DFT results

crystal; symmetry; system; theory; result
HfRh₅; Cmmm; -1% (001) biaxial strain; PBEsol; "N(E) within ~0.2 eV of E_F 1.130 states/eV per atom; energy relative to the unstrained structure 3.534 meV/atom; mean in-plane stress σ_∥ (positive = tensile) -4.046 GPa"
AuHfPd; I4mm; -; PBEsol; "N(E) within ~0.2 eV of E_F 0.358 states/eV per atom; average electron speed at the Fermi level 5.672 10⁵ m/s; G_H 66.16 GPa; Hill-averaged Young's modulus 177.1 GPa; C11 222.6 GPa; C12 179.1 GPa"
CdCu₂Y₂; P4/mbm; -; r2SCAN-L; N(E) within ~0.2 eV of E_F 0.901 states/eV per atom
BiPd₂Te; P6̄m2; ε_[11̄00] = +1.2%, uniaxial; r2SCAN; "N(E) within ~0.2 eV of E_F 0.484 states/eV per atom; average electron speed at the Fermi level 6.122 10⁵ m/s; energy relative to the unstrained structure 0.608 meV/atom; uniaxial stress (tension positive) 0.734 GPa"